Simulation summary

1. RuCo7 (P4/mmm): vdW-DF-C09 density of electronic states g(E) within roughly 0.2 eV on either side of the Fermi level 1.461 states/eV per atom, electron spin polarization in an energy window around EF -26.22 %, largest on-site spin moment 1.611 μ_B
2. LaAuIn (P-62m), on the lattice of LaRhIn: DFT (r2SCAN) density of electronic states g(E) within roughly 0.2 eV on either side of the Fermi level 0.370 states/eV per atom
3. CeZr (#166), (0001) biaxial strain, ε∥ = +1.5%, ε⊥ = 0: revTPSS density of electronic states g(E) within roughly 0.2 eV on either side of the Fermi level 2.292 states/eV per atom, average vF 2.738 10⁵ m/s
4. HFeSe₂ (#58), -1% isotropic strain within the (001) plane: DFT (PBE) (remark: doubtful) density of electronic states g(E) within roughly 0.2 eV on either side of the Fermi level 0.396 states/eV per atom, electron spin polarization in an energy window around EF 6.17 %
5. ordered Zr₀.₅Ti₀.₅Si₂ (#38), +2.4% isotropic strain within the (001) plane: DFT (r2SCAN) density of electronic states g(E) within roughly 0.2 eV on either side of the Fermi level 0.237 states/eV per atom
6. Heusler VNi2Sn (Fm-3m): DFT (PBEsol) density of electronic states g(E) within roughly 0.2 eV on either side of the Fermi level 1.179 states/eV per atom, average vF 1.975 10⁵ m/s, electron spin polarization in an energy window around EF 50.33 %, C11 185.0 GPa, C12 185.0 GPa, C44 68.34 GPa
7. Mo₂CuAl₅ (#123): DFT (PBE) density of electronic states g(E) within roughly 0.2 eV on either side of the Fermi level 0.132 states/eV per atom
8. HfZrNbSe₆ (#156): PBE+D3(BJ) density of electronic states g(E) within roughly 0.2 eV on either side of the Fermi level 0.344 states/eV per atom
9. NaSn₂As₂ (#166), -0.5% isotropic strain within the (0001) plane: BLYP density of electronic states g(E) within roughly 0.2 eV on either side of the Fermi level 0.357 states/eV per atom, elastic strain energy 0.336 meV per atom, direction-averaged in-plane stress σip (positive for tension) -0.410 GPa
10. silicon carbide (#8): DFT (PBEsol) density of electronic states g(E) within roughly 0.2 eV on either side of the Fermi level 0.149 states/eV per atom
11. PdPtGe (#38): DFT (PBE) density of electronic states g(E) within roughly 0.2 eV on either side of the Fermi level 0.240 states/eV per atom
12. W₄Ni₃ (#42): revPBE density of electronic states g(E) within roughly 0.2 eV on either side of the Fermi level 0.840 states/eV per atom
13. Sn₂Pb₂CGe₃ (#160): DFT (r2SCAN) density of electronic states g(E) within roughly 0.2 eV on either side of the Fermi level 0.146 states/eV per atom
14. Co₃NiSi₄ (#146), fixed Co₃PtSi₄ cell: DFT (LDA) density of electronic states g(E) within roughly 0.2 eV on either side of the Fermi level 0.419 states/eV per atom
15. ZrSnSe₄, nanosheet: DFT (PBE) density of electronic states g(E) within roughly 0.2 eV on either side of the Fermi level 0.200 states/eV per atom
16. CoAl₇ (#47), (001) biaxial strain, ε∥ = +1.5%, ε⊥ = 0: DFT (PBEsol) density of electronic states g(E) within roughly 0.2 eV on either side of the Fermi level 0.370 states/eV per atom, elastic strain energy 5.055 meV per atom, direction-averaged in-plane stress σip (positive for tension) 3.489 GPa
17. WNbS₂Te₂ (#187): PBE+D3(BJ) density of electronic states g(E) within roughly 0.2 eV on either side of the Fermi level 0.666 states/eV per atom
18. CoNi₂Al₆ (#139): DFT (PBE) density of electronic states g(E) within roughly 0.2 eV on either side of the Fermi level 0.540 states/eV per atom
19. PbSiAs₂ (#160): DFT (PBE) density of electronic states g(E) within roughly 0.2 eV on either side of the Fermi level 0.168 states/eV per atom, average vF 3.593 10⁵ m/s
20. Ti₃Co₃Ge₂Si (#174), (0001) biaxial strain, ε∥ = +2%, ε⊥ = 0: DFT (r2SCAN) density of electronic states g(E) within roughly 0.2 eV on either side of the Fermi level 0.772 states/eV per atom, elastic strain energy 12.90 meV per atom, direction-averaged in-plane stress σip (positive for tension) 7.657 GPa
21. TiWCN (R3m), on the lattice of TiNbCN: SCAN density of electronic states g(E) within roughly 0.2 eV on either side of the Fermi level 0.332 states/eV per atom, average vF 6.140 10⁵ m/s
22. LuIn₂Bi₂As (#187): DFT (LDA) density of electronic states g(E) within roughly 0.2 eV on either side of the Fermi level 0.061 states/eV per atom
23. PtCoGeSi (#11): AM05 density of electronic states g(E) within roughly 0.2 eV on either side of the Fermi level 0.230 states/eV per atom
24. half-Heusler IrMnSb (F-43m), +0.75% biaxial strain in the (111) plane: WC density of electronic states g(E) within roughly 0.2 eV on either side of the Fermi level 0.434 states/eV per atom, average vF 4.249 10⁵ m/s, electron spin polarization in an energy window around EF 68.06 %, largest on-site spin moment 3.154 μ_B
25. LiNiOS (#160), at 8 gigapascals: DFT (PBEsol) density of electronic states g(E) within roughly 0.2 eV on either side of the Fermi level 0.522 states/eV per atom, average vF 2.953 10⁵ m/s
26. CoAgCu₂ (#25), +1.6% [001] uniaxial strain: r2SCAN+rVV10 density of electronic states g(E) within roughly 0.2 eV on either side of the Fermi level 0.859 states/eV per atom, average vF 2.933 10⁵ m/s, electron spin polarization in an energy window around EF -65.71 %, largest on-site spin moment 1.821 μ_B
27. SnSb7 (R3m): r2SCAN+D3(BJ) density of electronic states g(E) within roughly 0.2 eV on either side of the Fermi level 0.292 states/eV per atom
28. TaNb (Cmmm): DFT (r2SCAN) density of electronic states g(E) within roughly 0.2 eV on either side of the Fermi level 1.341 states/eV per atom, average vF 5.546 10⁵ m/s
29. Hf₃Nb₃Si₂ (#155): DFT (PBE) density of electronic states g(E) within roughly 0.2 eV on either side of the Fermi level 1.204 states/eV per atom
30. Sb3AlPAs3 (Pm), on the lattice of In3AlPAs3: SCAN density of electronic states g(E) within roughly 0.2 eV on either side of the Fermi level 0.379 states/eV per atom
31. germanium-IV, at 4 gigapascals: DFT (r2SCAN) density of electronic states g(E) within roughly 0.2 eV on either side of the Fermi level 0.115 states/eV per atom
32. SrHfSb6 (Cm): DFT (PBEsol) density of electronic states g(E) within roughly 0.2 eV on either side of the Fermi level 0.480 states/eV per atom